Calculated properties

[BEEF-vdW] Ra2YSbO6 (Fm-3m) (remark: without LO-TO splitting): ω_max(Γ) = 683 cm⁻¹